pristine (010) surface of β-Ga<sub>2</sub>O<sub>3</sub>, ordered monolayer of the amine C12H27N (R-NH2 → RNH2*, R = dodecyl)
functional: rev-vdW-DF2
remark: not checked against measurements; the uncoated surface has a lower, rebuilt form; a small difference, which magnifies errors; at one density or more, includes a rearrangement of the surface
ΔE<sub>rxn</sub> per additional molecule for a coverage change from 1.46 to 2.91 nm⁻² (exothermic if negative): -2.3 eV
ΔE<sub>rxn</sub> per additional molecule for a coverage change from 2.91 to 4.37 nm⁻² (exothermic if negative): -2.3 eV

2H-MoSe2 (P63/mmc) with O on 6.25% of the Se sites (2.0×10²¹ cm⁻³), bulk layered crystal, periodic array of neutral dopants, at the undoped r2SCAN+rVV10 lattice, no spin-orbit coupling
functional: LAK on r2SCAN+rVV10 geometries
remark: not checked against measurements
computed host E<sub>g</sub> without dopants: 1.063 eV

a bilayer of α-In2Se3-type Al2Se3 (fourfold side down) in AbBcA CbBaC stacking, sites lettered from the bottom, anions in capitals
functional: r2SCAN+rVV10
remark: rough, as the gap is nearly or fully closed
spacing of the atomic planes bounding the van der Waals gap: 3.348 Å
frequency of the shearing vibration between rigid layers: 12.9 1/cm
out-of-plane rigid-layer mode frequency: 25.5 1/cm

B1 SrO with 1 substitutional Be on the Sr sublattice per 16-formula-unit supercell, T = 0 K, single domain, constant-strain conditions, stress-free R3m geometry, pseudo-cubic c ≥ b ≥ a
functional: r2SCAN+rVV10 with PBEsol's Born charges and ε∞
remark: this method missed its lab check
lowest principal static k-value: 15.0
middle eigenvalue of ε<sub>static</sub>: 15.7
static relative permittivity ε<sub>r</sub> (maximum principal value): 15.7

silicon-I, Cr-Zn pair (Cr<sub>i</sub>–Zn<sub>Si</sub>), charge 0, spin 2, about Cs symmetry, nucleus: Si with 4 Si at 2.33 to 2.36 Å, 4.88 Å from the atom with the most spin
functional: PBEsol on HSE06 geometries
site spin magnetisation (Voronoi-cell integration): 0.032 electrons

titanium nitride (#225), Cu randomly substituted for Ti, 12.0 defects per 100 lattice sites, i.e. 24% of the Ti sublattice
functional: PBEsol
typical Cu–Cu nearest-neighbor distance: 2.69 Å
typical interatomic distance from copper to the closest titanium atom: 2.71 Å
typical interatomic distance from copper to the closest nitrogen atom: 1.98 Å
typical Ti–Ti nearest-neighbor distance: 2.93 Å
typical interatomic distance from titanium to the closest nitrogen atom: 2.02 Å
typical N–N nearest-neighbor distance: 2.83 Å

reaction Ta(CH<sub>3</sub>)<sub>3</sub>Cl<sub>2</sub>* → Ta(CH<sub>3</sub>)<sub>2</sub>Cl<sub>2</sub>* + CH<sub>3</sub>* on Si-terminated TaSi<sub>2</sub>(10-12) whose surface already holds 6.5 CH<sub>3</sub> per nm², A = 1.53 nm²
functional: optB88-vdW//rev-vdW-DF2
remark: the same calculation in rev-vdW-DF2 missed its lab check on clean surfaces' barriers; the surface itself rearranges; the layer rearranges into a higher form than its reference, and a lower one may exist
forward activation barrier from the adsorbed reactant: 1.49 eV
TS energy vs. gas-phase reactant: 0.84 eV

a-InGaZnO (In:Ga:Zn = 1:4:1), O atom (bonded to 2 Ga and 2 Zn at 1.91 to 2.07 Å), pristine structure from quench run 5
functional: r2SCAN
remark: such values missed their lab check; a learned potential made the glass
¹⁷O C_Q: 4.26 MHz
η<sub>Q</sub>: 0.48

wurtzite aluminum nitride (#186), vacancy-Ca pair (V<sub>N</sub>–Ca<sub>Al</sub>), M<sub>tot</sub> = 0 μ_B at q = 0, M<sub>tot</sub> = 1 μ_B at q = -1
functional: r2SCAN
remark: such values missed their lab check
PL FWHM (0 K, hole capture, initial charge -1): 0.53 eV

a-InGaZnO (In:Ga:Zn = 1:3:6), Ga atom (bonded to 4 O at 1.82 to 1.90 Å), pristine structure from quench run 8
functional: r2SCAN
remark: such values missed their lab check; a learned potential made the glass
⁷¹Ga quadrupolar coupling constant C_Q: 10.6 MHz
η<sub>Q</sub>: 0.58

nickel monoaluminide (#221), vacancy-mediated migration of Sb, from substitutional Sb on the Ni sublattice plus an Ni vacancy, the most stable pair having Sb on an Al site
functional: RPBE on r2SCAN geometries
remark: not checked against measurements; an upper bound; activation energies built on it missed their lab check
3D migration barrier: 2.23 eV
highest transition-state energy among the impurity hops, referenced to the ground-state impurity–vacancy complex: 1.09 eV

ScI3 adsorbed on Al/Sc-terminated Al3Sc(111) precovered with 5.2 C2H5 per nm², 1.16 nm² cell
functional: RPBE//rev-vdW-DF2
remark: the same calculation in rev-vdW-DF2 missed its lab check on clean surfaces; it binds differently on the clean surface
change in E<sub>ads</sub> with respect to the pristine surface (positive = less strongly bound): 1.98 eV

Q³ α-cristobalite SiO<sub>2</sub>(101) surface (4.9 SiOH nm⁻²), band of the scissor of OH2 bonded to Mg (one mode per cell) at the reacting site before the step Mg-O-H* + Hf(NMe2)4 → Mg-O-Hf(NMe2)3* + HNMe2 (earlier: MgCp2 binds at O-H and loses Cp as CpH, then H2O replaces the grafted group's Cp with OH, releasing CpH), simulation cell of 1.6 nm²
functional: PBEsol
remark: not checked against measurements; other bonds also changed, which the equation doesn't show
infrared band strength per cell for out-of-plane polarisation: 9.7 km/mol

solid Dy(bipy)(hfac)3, type: molecular crystal, space group: P21/c, Z (primitive): 8, model: ordered (actual crystal disordered)
functional: rev-vdW-DF2
volumetric mass density: 2.088 g/cm^3
lattice parameter along the unique axis: 18.721 Å

slab model of the monoclinic ZrO<sub>2</sub> (-111) surface (P21/c, free-standing, 6 cation layers), bare film, 1 Zr replaced by La with 1 H at interstitial sites per 44 Å², dopants one cation layer below the surface
functional: r2SCAN+rVV10
remark: not checked against measurements
average bond-vector distortion on doping, cation layer 1 counted from the dopant side: 0.11 Å
average bond-vector distortion on doping, cation layer 2 counted from the dopant side: 0.25 Å
average bond-vector distortion on doping, cation layer 3 counted from the dopant side: 0.13 Å
average bond-vector distortion on doping, cation layer 4 counted from the dopant side: 0.03 Å
average bond-vector distortion on doping, cation layer 5 counted from the dopant side: 0.01 Å
average bond-vector distortion on doping, cation layer 6 counted from the dopant side: 0.01 Å

Si<sub>3</sub>N<sub>4</sub> (amorphous, surface NH<sub>2</sub>: 4.3 nm⁻², surface NH: 4.3 nm⁻²), etch step (*N)2(*NH)SiF + HF(g) + H2O(g) → (*N)2SiF2 + *NH2 + H2O(g) (HF breaking the Si-N back bond (to *NH), with H2O as the proton's relay), cleavage of the 1.70 Å bond of the Si initially coordinated by F at 1.61 Å and N at 1.70, 1.78 and 1.82 Å, cell area 1.16 nm²
functional: r2SCAN+rVV10
remark: its edge-sharing tetrahedra may be unusually reactive; one patch of a glass that a learned potential made; one site of one small amorphous model; the surface is metastable, as it has a lower form
product Si-F bond length (new bond): 1.64 Å
product N-H bond length (new bond): 1.00 Å

bulk crystalline ZrF<sub>4</sub> (C2/c), etch reaction ZrF4(s) + 3 Hacnac(g) → ZrF(acnac)3(g) + 3 HF(g) (acnac = 4-iminopent-2-en-2-olate)
functional: ωB97M-V//r2SCAN+rVV10
remark: only r2SCAN+rVV10 has a lab check's verdict
energy change of the overall reaction per etched atom: 2.87 eV

SiH2CH3 adsorbed on Si-terminated tetragonal MoSi2(112) precovered with 12.1 O per nm², 1.24 nm² cell
functional: rev-vdW-DF2
remark: the surface itself rearranges; the layer has a lower arrangement that the search missed; may include a further rebuilding of the surface
Bader charge on the adsorbate (net): 0.21 e
adsorption-induced work function change: -0.23 eV
highest harmonic vibrational frequency of the adsorbate: 3029 1/cm

the aqueous equilibrium [Zn(C2H7O7P2)(H2O)4]⁺ ⇌ [Zn(C2H6O7P2)(H2O)4] + H⁺, ligand, in any protonation state: 1-hydroxyethane-1,1-diphosphonate
functional: LC-ωPBE-D3(BJ)/SMD//B3LYP-D4 with no outer waters and a literature proton hydration energy
remark: the same calculation in ωB97M-V/SMD missed its lab check; the method's mean absolute error on like measurements is 4.1 log units
negative base-10 logarithm of the acid dissociation constant at 25 °C: -1.8

amorphous InGaO_x (In/Ga = 1/1), In atom (neighbours O at 2.08, 2.10, 2.12, 2.16 and 2.17 Å; nearest metal Ga at 3.26 Å; 1.92 Å from the defect) at an O vacancy (charge +2; the missing O was bonded to 1 In and 2 Ga; nearest metals Ga at 1.8 Å, In at 1.9 Å, Ga at 2.9 Å, Ga at 3.2 Å and In at 3.7 Å)
functional: r2SCAN ΔSCF
remark: not checked against measurements; a learned potential made the glass; without the cell's charged background, about 0.2 eV higher per unit of positive charge
XPS chemical shift ΔE<sub>b</sub> of the In 3d level relative to its mean in the defect-free film: 0.11 eV

N on O's site with added H near the interface of amorphous Al2O3 on β-Ga2O3(-201), depth 5.9 Å in β-Ga<sub>2</sub>O<sub>3</sub> (from interface 1)
functional: r2SCAN
remark: one site in one model; its depth differs with its charge; not checked against measurements
passivation reaction energy (negative if exothermic) exchanging atoms with H2 molecules (Fermi level at mid-gap of β-Ga2O3): -1.21 eV

a single Sn adatom on bare TaC(100)
functional: transition-state theory on r2SCAN+rVV10
remark: this method missed its lab check on barriers
jump rate per path along the easiest diffusion direction at 25 °C: 130 s⁻¹
jump rate per path along the easiest diffusion direction at 100 °C: 13000 s⁻¹
jump rate per path along the easiest diffusion direction at 250 °C: 2.5e+06 s⁻¹
jump rate per path along the easiest diffusion direction at 400 °C: 4.6e+07 s⁻¹

Co(acac)2 + O → Co(CH<sub>3</sub>C(O)CHC(CH<sub>2</sub>)O)(acac) + OH in the gas phase, acac: acetylacetonate
functional: PW6B95-D3(BJ)//ωB97X-D3(BJ)
remark: the same calculation in ωB97M-V missed its lab check on activation energies
enthalpy of activation at 298 K relative to the separated reactants on the quartet path: -13.7 kJ/mol

slab model of the monoclinic HfO<sub>2</sub> (-111) surface (P21/c, free-standing, 6 cation layers), 2 H<sub>2</sub>O per face per 44 Å² cell, 2 La_Hf and 1 O vacancy, dopants in the central layers
functional: r2SCAN on r2SCAN+rVV10 geometries
remark: not checked against measurements
solution energy E<sub>sol</sub> of La from hexagonal La<sub>2</sub>O<sub>3</sub>, with release of monoclinic HfO<sub>2</sub>: 1.093 eV per La

H interstitial near the m-ZrO<sub>2</sub>(001)/a-SiO<sub>2</sub> interface, z = 0.1 Å into a-SiO<sub>2</sub> (z = 0 at interface 1), nearest bonded atoms 1 O at q = +1, 1 Si and 1 Zr at q = -1
functional: HSE06
remark: one site in one model; this method missed its lab check
height of the +1/-1 charge-state transition level above the valence band maximum of monoclinic ZrO<sub>2</sub>: 4.47 eV
(+1/-1) charge transition level below the CBM of monoclinic ZrO<sub>2</sub>: 0.74 eV
defect level (+1/-1) above E<sub>V</sub> of a-SiO<sub>2</sub>: 5.00 eV
trap level (+1/-1) below E<sub>C</sub> of a-SiO<sub>2</sub>: 2.47 eV

monoclinic hafnium oxide, vacancy-C pair (V<sub>O</sub>–C<sub>O</sub>), O sites with 4 Hf ligands, mean bond length 2.20 Å, and 3 Hf ligands, mean bond length 2.08 Å, net spin moment 1 μB when the charge is +1 and 0 μB when it is 0
functional: r2SCAN
remark: one charge is never the lowest (negative U); the host also self-traps holes; such barriers missed their lab check, and real ones can be far lower
classical thermal barrier for hole capture from the 1D configuration-coordinate model, starting charge state 0: 0.15 eV
hole capture barrier from Marcus theory (initial charge state 0): 0.11 eV

orthorhombic-phase (100) Hf<sub>0.5</sub>Zr<sub>0.5</sub>O<sub>2</sub> on top of a-SiO<sub>2</sub>, Zr atom (bonded to 1 H at 2.00 Å and 6 O at 2.05 to 2.21 Å; bonded to the added H; 1.6 Å into the orthorhombic Hf0.5Zr0.5O2 from the interface) at an O vacancy with added H (charge +1; 0.8 Å into the orthorhombic Hf0.5Zr0.5O2 from the interface) in a stack
functional: HSE06 ΔSCF
remark: atoms' shifts narrowly missed their lab check; one small model of the interface; the alloy is an ordered stand-in
ΔE<sub>B</sub>(Zr 3d) relative to the mean defect-free o-Hf<sub>0.5</sub>Zr<sub>0.5</sub>O<sub>2</sub> line: 0.21 eV

gas-phase reaction MoO2(acac)2 + cyclo[NHSiH2NHSiH2] → MoO(cyclo[NSiH2NHSiH2])(acac)2(OH), second reactant: a molecular model of a silazane ring of two Si; surface modeled: silicon nitride; acac: acetylacetonate
functional: ωB97X-D3(BJ)
Hirshfeld charge of Mo in the first reactant: 0.93 e

alpha-gallium nitride, Sn-Al pair (Sn<sub>Ga</sub>–Al<sub>Ga</sub>), charge +1, atom: N with 1 Al at 1.91 Å, 2 Ga at 1.98 Å and 1 Sn at 2.05 Å, 1.9 Å from the defect
functional: HSE06 ΔSCF on r2SCAN geometries
remark: such values missed their lab check
N 1s core-level binding energy shift from the defect-free crystal: 0.71 eV

amorphous GaZnO_x (Ga/Zn = 1/1), Zn atom (neighbours O at 1.87, 1.92, 2.02 and 2.08 Å; nearest metal Zn at 2.69 Å; 2.59 Å from the defect) at interstitial H (charge +1; as a hydroxyl; nearest metals Zn at 2.3 Å, Zn at 2.4 Å, Zn at 2.4 Å, Zn at 2.6 Å and Ga at 3.6 Å)
functional: r2SCAN
remark: not checked against measurements; a learned potential made the glass; without the cell's charged background, about 0.2 eV higher per unit of positive charge; with the core hole its sign may differ
initial-state zinc 1s core-electron binding energy minus its mean value in the film without defects: -0.02 eV
Zn 1s binding energy shift without final-state effects, relative to the same atom in the absence of the defect: 0.30 eV

O interstitial near the amorphous HfO<sub>2</sub>/amorphous In<sub>2</sub>O<sub>3</sub> interface, within the a-In<sub>2</sub>O<sub>3</sub> film, 1.0 Å away from interface no. 1, (1 Hf, 2 In)-coordinated at net charge +2, (2 Hf, 2 In)-coordinated at net charge -2
functional: r2SCAN
remark: one site in one model; a metastable level in HSE06; the glass itself may hold the carrier; the defect moves or rebonds away from this site; not converged with the cell's size; its depth differs with its charge; the same calculation in HSE06 missed its lab check
defect level (0/-1) above E<sub>V</sub> of a-In<sub>2</sub>O<sub>3</sub>: 1.07 eV
defect level (-1/-2) above E<sub>V</sub> of a-In<sub>2</sub>O<sub>3</sub>: 0.63 eV

Ba-doped polar orthorhombic ZrO<sub>2</sub> (Pca2₁) with Ba on 6.25% of cation sites and charge-compensating vacancies on 3.12% of O sites, (111) thin film, -2% epitaxial strain, one Zr<sub>30</sub>Ba<sub>2</sub>O<sub>62</sub> SQS supercell, lowest unconstrained path found for ferroelectric switching of 32 f.u.
functional: HSE06 on r2SCAN+rVV10 geometries
computed E<sub>g</sub> (at the transition state): 5.09 eV